DFT results

| compound | system | theory | remark | mean d_N-Zn at the adsorbate-surface interface [angstrom] | mean qB of the largest adsorbed fragment of each molecule [e] | Δμz of the cell relative to the uninhibited surface, with z along the outward normal and positive meaning positive end outward [e Å] |
|---|---|---|---|---|---|---|
| hydroxylated w-ZnO(0001) with 5.6 bridging OH nm⁻² | full inhibitor layer of aniline (bound by aniline + OH* → C6H6N* + H2O), 4.9 molecules per nm² in a 1.44 nm² surface cell | r2SCAN+rVV10 | the full layer is unfavourable at 200 °C and 100 Pa | 2.07 | -0.59 | -1.17 |